DFT results

- Ag7Al3 [P1], neutral Ag vacancy (site 5 of 7), 30-atom cell: DFT-r2SCAN mean density of states in a window of roughly ±0.4 eV centred on E_F 0.271 states/eV per atom
- stannite Cu2CdSiTe4 [I-42m], chromium substituting for cadmium, 1 out of 4: DFT-PBEsol total spin moment m_s of the cell 4 μB, largest local spin magnetic moment μ_spin 3.688 μB
- tetragonal OsIn3 [P42/mnm]: DFT-r2SCAN V/N 22.8 Å³/atom
- orthorhombic ordered Hf0.5Ti0.5N [Pmmn], (010) face, 4.4 Å thin film: PET-OMAD-S (machine-learned potential) surface energy γ 1.40 J m⁻²
- monoclinic In6AlP7 [Cm]: DFT-r2SCAN cell parameter a 7.148 angstrom, b 28.93 angstrom, cell length c 4.129 angstrom
- orthorhombic SrLa7 [Immm]: r²SCAN+SOC (remark: doubtful: it includes the strain energy of another functional's geometry) formation energy per atom 0.04 eV per atom
- rhombohedral Sn3P4 [R-3m], (11-20) face, 4.1 Å thin film: r²SCAN+D3(BJ)-ATM surface energy γ 0.56 J m⁻²
- tetragonal BaYCuNiO5 [P4mm], silver substituting for copper, 1 out of 4: PBEsol+DMFT largest local d moment surviving at long times in the paramagnet 1.418 μB, largest instantaneous d-shell moment m_inst 1.680 μB
- orthorhombic Sr3Al2Sn2 [Immm], (100) face, 11.1 Å thin film: DFT-PBEsol mean density of states in a window of roughly ±0.2 eV centred on E_F 0.815 states/eV per atom
- trigonal TaCrN [P31m], (10-10) face, 17.5 Å thin film: SevenNet-0 (machine-learned potential) surface energy γ 1.95 J m⁻²
- ZrSe3 [P21/m], sheet, 2 layers: rev-vdW-DF2 (remark: doubtful: the gap is so narrow that the bands may be crossed or inverted) computed E_g^dir 0.497 eV
- orthorhombic KHgC2N2I [Cmcm], neutral vacancy on the iodine sublattice, 28-atom cell, μ_i = μ_i(pure element): DFT-HSE06 (remark: doubtful: it includes the strain energy of another functional's geometry) ΔE_f 2.96 eV
- Ba2CdB2O6, (100) surface slab, with a thickness of about 8 Å: DFT (LDA) electron affinity 1.88 eV
- cubic YScAgCu [F-43m], (110) face, 4.8 Å thin film: HSE12 mean density of states in a window of roughly ±0.2 eV centred on E_F 0.658 states/eV per atom
- hexagonal Mg2FeGa3 [P63/mmc], (10-10) face, 9.0 Å thin film: DFT-PBEsol average distance from each atom to its closest neighbor 2.617 angstrom, z_max − z_min of the slab's atomic positions 7.669 angstrom, shortest interatomic distance 2.503 angstrom
- hexagonal Nb2CP [P63/mmc], neutral vacancy on the niobium sublattice, 32-atom cell, μ_i = μ_i(pure element): rSCAN (remark: doubtful: it includes the strain energy of another functional's geometry) ΔE_f 3.86 eV
- tetragonal Fe2Pd3Au [P4/mmm], (110) face, 7.7 Å thin film: DFT (LDA) computed bandgap energy 0.00 eV
- Hf2MnIn [P4/mmm]: PET-OMat-S (machine-learned potential) frequency of the lowest Γ-point optical mode (negative values denote imaginary frequencies) 68.17 cm⁻¹
- rhombohedral HfSeHBr [R3m], 2D sheet, 1L nanosheet: rev-vdW-DF2 directional harmonic mean hole mass ⟨1/m_h*⟩⁻¹ 0.535 m_e
- tetragonal ScHfCu [I4mm], neutral hafnium interstitial, 27-atom cell, μ_i = μ_i(pure element): DFT-r2SCAN ΔE_f 2.51 eV
- ZrInSb2 [Amm2]: MS-PBEl mean density of states in a window of roughly ±0.4 eV centred on E_F 0.351 states/eV per atom
- orthorhombic Nb5Te [Cmmm]: DFT-PBEsol formation energy per atom -0.09 eV per atom
- hexagonal CaZnGe [P63/mmc], (11-20) face, 8.5 Å thin film: HSE12 computed E_g^dir 0.753 eV
- Pd3Bi2S2 [I213], neutral Bi vacancy, 28-atom cell, from the pure elements: DFT-r2SCAN ΔE_f 0.94 eV